{"formula": "reaction of MoCl4 with HI to form MoCl3I and HCl in the gas phase", "xc": "transition-state theory with Eckart tunneling on r2SCAN-D4//ωB97X-D3(BJ)", "remark": "the same calculation in ωB97M-V missed its lab check on rates", "log10 k at 100 °C (high-pressure limit, k in cm³ molecule⁻¹ s⁻¹)": -20.9, "log10 k at 200 °C (high-pressure limit, k in cm³ molecule⁻¹ s⁻¹)": -19.1, "log10 k at 300 °C (high-pressure limit, k in cm³ molecule⁻¹ s⁻¹)": -17.9, "log10 k at 400 °C (high-pressure limit, k in cm³ molecule⁻¹ s⁻¹)": -17.0}